Calculations on Al(CH<sub>3</sub>)<sub>2</sub>ClI* → Al(CH<sub>3</sub>)<sub>2</sub>Cl* + I* on Al/Cu-terminated θ-CuAl<sub>2</sub>(101) with rev-vdW-DF2 (remark: this method puts whole depositions too far uphill) yield a reaction energy at infinite separation of the adsorbed species of -0.48 eV.

Calculations on the reaction OH* + H2O2 → OOH* + H2O (surface group's replacement) on hydroxylated m-HfO<sub>2</sub>(-111) slab carrying 2.3 terminal OH and 2.3 bridging OH groups per square nanometre (calculated in a cell of 1.31 square nanometers) with RPBE//r2SCAN+rVV10 (remark: not checked against measurements; the reference surface relaxed to a lower form; the surface rearranged as it relaxed) yield an E<sub>rxn</sub> (non-interacting reactants to non-interacting products) of 0.13 eV, an overall reaction energy at the most favourable site found (isolated reactants → isolated products) of -0.09 eV, a reaction energy ΔE from non-interacting reactants to adsorbed products, desorption not included of -0.41 eV and a desorption energy of the gas-phase product of 0.54 eV.

Calculations on the reaction Rh(hfac)* + H* → Rh* + Hhfac* on Rh(100) (Hhfac: hexafluoroacetylacetone (enol), hfac: hexafluoroacetylacetonate) with RPBE//rev-vdW-DF2 (remark: this method puts whole depositions too far uphill; a bond is so stretched that an adsorbate may be little more than its pieces) yield a reaction energy at infinite separation of the adsorbed species of -0.16 eV.

Calculations on the dissociation of adsorbed SiFI into adsorbed SiI and F on the Co/Si-terminated CoSi<sub>2</sub>(110) surface with RPBE//rev-vdW-DF2 (remark: not checked against measurements) yield a reaction energy at infinite separation of the adsorbed species of -0.26 eV.

Calculations on the reaction SiH2I2* → SiH2I* + I* on Si-terminated IrSi(011) (axes b < a < c) precovered with 8.3 I per nm² (1.57 nm² of surface per periodic cell) with rev-vdW-DF2 (remark: not checked against measurements; the layer rearranges into a higher form than its reference, and a lower one may exist; an adsorbed state may be short-lived) yield a reaction energy at infinite separation of the adsorbed species of 0.99 eV.

With RPBE//rev-vdW-DF2, we obtain for the reaction Ir(acac)(CO)* → Ir(CO)* + acac* on Ir(100) (acac: acetylacetonate) (remark: this method puts whole depositions too far uphill) a reaction energy at infinite separation of the adsorbed species of -0.18 eV.

Calculations on the reaction H2O* → OH* + H* on Mo(110) precovered with 2.9 (CH3)3CN per nm² (1.75 nm² cell) with r2SCAN+rVV10//rev-vdW-DF2 (remark: not checked against measurements) yield a reaction energy at infinite separation of the adsorbed species of -1.78 eV.

With rev-vdW-DF2 on r2SCAN+rVV10 geometries, we obtain for the reaction Si-Si + NH3 → Si-NH2 + H-Si of one molecule with one Si-Si bond in a-SiOₓ (x = 1.75, Si<sub>40</sub>O<sub>70</sub> model) (at one representative 2.32 Å bond, attacked Si coordinated to 3 O and 1 Si, leaving Si coordinated to 2 O and 2 Si at 106°, 106° and 117° to that bond) (remark: the same calculation in r2SCAN+rVV10 missed its lab check on reaction energies; the glass is a bond-switching model; other bonds change too) an overall reaction energy from the free gas molecule and guest-free glass to the product (negative if downhill) of 0.24 eV.

Calculations on SiH<sub>3</sub>SiHSiH<sub>3</sub>* dissociation into SiH<sub>3</sub>SiH* + SiH<sub>3</sub>* on the silicon-terminated (210) surface of HfSi (b < c < a setting) with optB88-vdW//rev-vdW-DF2 (remark: not checked against measurements; an adsorbate has partly split) yield a reaction energy at infinite separation of the adsorbed species of -0.07 eV.

With HSE06-D3(BJ)//r2SCAN+rVV10, we obtain for the etch step (*O)SiF3 + HCl(g) + NH3(g) → *OH + NH3(g) + SiClF3(g) (HCl breaking the last Si-O back bond, with NH3 as the proton's relay; once the site has reacted with 1 HF) on α-quartz SiO2(0001) with 9.7 geminal silanols per nm² (1.44 nm² cell) (remark: not checked against measurements) an E<sub>rxn</sub> (non-interacting products minus non-interacting reactants) of 0.25 eV, an adsorbed product complex energy with respect to the isolated reactants of -0.21 eV and a ΔE for desorbing both volatile reaction products of 0.46 eV.

With optB88-vdW//rev-vdW-DF2, we obtain for Al(CH<sub>3</sub>)<sub>2</sub>Cl* + CuI* -> Al(CH<sub>3</sub>)<sub>2</sub>ClI* + Cu* on Al/Cu-terminated η2 CuAl (001) (lattice parameters b < c < a) (remark: this method puts whole depositions too far uphill) a reaction energy at infinite separation of the adsorbed species of 0.53 eV.

With RPBE//rev-vdW-DF2, we obtain for SiHCl<sub>3</sub>(a) → SiCl<sub>3</sub>(a) + H(a) on the Cu(111) facet (remark: not checked against measurements) a reaction energy at infinite separation of the adsorbed species of -0.23 eV.

With optB88-vdW//rev-vdW-DF2, we obtain for the reaction ScBr* + H* → Sc* + HBr* on Sc/Si-terminated ScSi(010) (axes c < a < b) (remark: this method puts whole depositions too far uphill) a reaction energy at infinite separation of the adsorbed species of 3.18 eV.

Calculations on the reaction Ge-Se + H2 → Ge-H + H-Se of one molecule with one Ge-Se bond in amorphous GeSe (at one 2.4 Å bond picked as typical, with the attacked Ge bonded to 2 Se and 2 Ge, and the leaving Se to 2 Ge at an angle of 96° to the bond) with r2SCAN on r2SCAN+rVV10 geometries (remark: the same calculation in r2SCAN+rVV10 missed its lab check on reaction energies; a learned potential made the glass) yield an overall reaction energy from the free gas molecule and guest-free glass to the product (negative if downhill) of 1.20 eV.

Calculations on the dissociation of adsorbed Hf(NH<sub>3</sub>)Br<sub>2</sub> into adsorbed Hf(NH<sub>3</sub>)Br and Br on the Hf/N-terminated HfN(100) surface with RPBE//rev-vdW-DF2 (remark: this method puts whole depositions too far uphill) yield a reaction energy at infinite separation of the adsorbed species of 0.44 eV.

With r2SCAN+rVV10, we obtain for the ligand transfer F* + AlCl(CH3)2 → Cl* + AlF(CH3)2, which hands Cl to a top Sc atom (originally bonded to 5 F; already with 2 Cl in place of as many F) on ScF<sub>3</sub>(100), fivefold site (simulation cell with a 1.62 nm² cross-section parallel to the surface) (remark: not checked against measurements; other bonds change too) an energy of the separated products relative to the separated reactants of -0.30 eV, a final-state energy before desorption, relative to the separated reactants of -1.72 eV and a product desorption energy of 1.42 eV.

With r2SCAN+rVV10, we obtain for the etch step (*NH)(*O)Si(OH)2 + H2O(g) + H2O(g) → (*O)Si(OH)3 + *NH2 + H2O(g) (H2O breaking the Si-N back bond, with a second H2O as the proton's relay; once the site has reacted with 1 H2O) on NH<sub>2</sub>/OH/NH-terminated a-Si<sub>2</sub>N<sub>2</sub>O (1.7, 3.4 and 3.4 groups/nm², respectively) (four-coordinate Si site, Si-O = 1.62/1.63/1.66 Å and Si-N = 1.71 Å in the initial state, 1.71 Å bond dissociates, 1.18 nm² periodic cell) (remark: not checked against measurements; its edge-sharing tetrahedra may be unusually reactive; one patch of a glass that a learned potential made; one site of one small amorphous model; the surface is metastable, as it has a lower form) an E<sub>rxn</sub> (non-interacting products minus non-interacting reactants) of 0.68 eV, an adsorbed product complex energy with respect to the isolated reactants of 0.05 eV and a desorption energy of the gas-phase product of 0.63 eV.

With r2SCAN+rVV10//rev-vdW-DF2, we obtain for the reaction TaCp(CO)4* + H* → Ta(CO)4* + CpH* on N-terminated ε-TaN(10-11) (remark: this method puts whole depositions too far uphill) a reaction energy at infinite separation of the adsorbed species of -1.45 eV.

Calculations on the H<sub>2</sub>* → 2H* step on Ru(10-15) precovered with 2,3-dimethylbutadiene (dmbd) at 1.8 per nm² (1.69 nm² cell, dmbd: 2,3-dimethylbutadiene) with rev-vdW-DF2 (remark: not checked against measurements; an adsorbed state may be short-lived; it may split as it lands) yield a reaction energy at infinite separation of the adsorbed species of -0.76 eV.

With optB88-vdW//rev-vdW-DF2, we obtain for the reaction Si2H6* → 2 SiH3* on Ni/Si-terminated NiSi(010) (axes b < a < c) (remark: not checked against measurements; an adsorbate has partly split; a pose with a barely broken bond is lower) a reaction energy at infinite separation of the adsorbed species of -0.35 eV.

With optB88-vdW//rev-vdW-DF2, we obtain for the step ZrCl4* + AlCl3* → AlCl4* + ZrCl3* on ZrAl3(110) (D0_23 structure, Al-terminated) (remark: this method puts whole depositions too far uphill) a reaction energy at infinite separation of the adsorbed species of 0.92 eV.

With RPBE//rev-vdW-DF2, we obtain for the surface reaction Mo(NH<sub>3</sub>)P(PF<sub>3</sub>)(ads) → Mo(NH<sub>3</sub>)P(ads) + PF<sub>3</sub>(ads) on Mo/N-terminated β-Mo<sub>2</sub>N(001) (remark: this method puts whole depositions too far uphill) a reaction energy at infinite separation of the adsorbed species of 0.05 eV.

With optB88-vdW//rev-vdW-DF2, we obtain for the elementary step SiIOH* + * → SiOH* + I* on Mo<sub>5</sub>Si<sub>3</sub>(110) with Si termination (remark: not checked against measurements) a reaction energy at infinite separation of the adsorbed species of -0.60 eV.

Calculations on the elementary step CH<sub>3</sub>CH<sub>2</sub>CH<sub>2</sub>N(CH<sub>3</sub>)CH<sub>3</sub>* + * → CH<sub>3</sub>CHCH<sub>2</sub>N(CH<sub>3</sub>)CH<sub>3</sub>* + H* on Ni<sub>2</sub>Al<sub>3</sub>(10-11) with Al termination with RPBE//rev-vdW-DF2 (remark: not checked against measurements) yield a reaction energy at infinite separation of the adsorbed species of -0.43 eV.

With rev-vdW-DF2, we obtain for the dissociation of Si(CH<sub>3</sub>)<sub>3</sub>(OC(CH<sub>3</sub>)(CHC(CH<sub>3</sub>)(O)))* into Si(CH<sub>3</sub>)<sub>2</sub>(OC(CH<sub>3</sub>)(CHC(CH<sub>3</sub>)(O)))* and CH<sub>3</sub>* on Pt(111) (remark: not checked against measurements) a reaction energy at infinite separation of the adsorbed species of -1.11 eV.

With HSE06-D3(BJ)//r2SCAN+rVV10, we obtain for the reaction GaCl3(g) → GaCl2* + Cl* (dissociative adsorption; GaCl2 goes to the In atom and Cl to the N atom) at two bonded surface atoms (bare In and bare N) on clean InN(11-20) (1.40 nm² cell) (remark: not checked against measurements; other bonds change too) a reaction energy with the separated reactants as the zero of energy, to the product of -2.11 eV.

With r2SCAN+rVV10, we obtain for the etch step (*Si)2(*SiCl)SiCl + HCl(g) → (*Si)(*SiCl)SiCl2 + *SiH (HCl breaking the Si-Si back bond; doped with As; As in place of a subsurface Si, two bonds from the site) on Si(100)-(2×1):Cl with one Cl per dimer atom (computational cell spanning 1.18 nm² in the surface plane) (remark: not checked against measurements; a state is metallic, and so sensitive to the k-mesh; for very heavy doping, and the dopant's effect is uncertain by about 0.1 eV; other bonds change too; the product probably lies well above its usual form) a product energy minus the sum of the isolated reactant energies of 0.84 eV.

With HSE06-D3(BJ)//r2SCAN+rVV10, we obtain for the reaction SiH2Cl* → SiH2* + Cl* (decomposition of an adsorbed fragment; the group's Cl moves to a surface Ge atom that is three or more bonds from its site, and its Si atom bonds to a surface Ge atom that is two bonds from its site) at the two atoms of one dimer (Ge-SiH2Cl and Sn-Cl) on otherwise clean Ge(001)-2×1 (2.56 nm² cell) (remark: not checked against measurements; a state with two lone dangling bonds may have a lower, spin-polarized form; other bonds change too; the reference surface relaxed to a lower form) a reaction energy (negative = exothermic) of 0.72 eV.

Calculations on the reaction Si-C + HBr → Si-Br + H-C of one molecule with one Si-C bond in Si<sub>40</sub>C<sub>44</sub>H<sub>60</sub> model of a-SiC:H at 42 at% H (at one 1.88 Å bond picked as typical, with the attacked Si bonded to 3 C and 1 Si, and the leaving C to 2 H and 2 Si at angles of 101°, 113° and 116° to the bond) with r2SCAN on r2SCAN+rVV10 geometries (remark: the same calculation in r2SCAN+rVV10 missed its lab check on reaction energies; the glass is a bond-switching model) yield an overall reaction energy from the free gas molecule and guest-free glass to the product (negative if downhill) of 0.62 eV.

Calculations on HI(ads) → H(ads) + I(ads) on TaSi<sub>2</sub>(10-12) (Si termination) with 6.5 I nm⁻² preadsorbed (1.53 nm² of surface per periodic cell) with r2SCAN+rVV10//rev-vdW-DF2 (remark: not checked against measurements; the surface itself rearranges; an adsorbed state may be short-lived; the search may have missed a lower arrangement of the layer) yield a reaction energy at infinite separation of the adsorbed species of 0.17 eV.

With r2SCAN+rVV10//rev-vdW-DF2, we obtain for the elementary step SiCl<sub>4</sub>* → SiCl<sub>3</sub>* + Cl* on RuSi(110) (CsCl structure, Ru/Si termination) precovered with 14.4 Si nm⁻² (0.97 nm² of surface per periodic cell) (remark: not checked against measurements; the surface itself rearranges) a reaction energy at infinite separation of the adsorbed species of -0.57 eV.

Calculations on the reaction O-H* + O-Ga(NMe2)2* → (O)2Ga(NMe2)* + HNMe2 (later ligand exchange; following O-H* + Ga(NMe2)3 → O-Ga(NMe2)2* + HNMe2; the grafted Ga is bonded to one O and one OH of the surface) on β-Ga<sub>2</sub>O<sub>3</sub>(010), hydroxylated, terminal OH 5.8 nm⁻², bridging OH 5.8 nm⁻² (cell cross-section 1.37 nm² parallel to the surface) with rev-vdW-DF2//r2SCAN+rVV10 (remark: not checked against measurements) yield an energy change of reaction to the separated products at the most favorable site identified of 0.82 eV.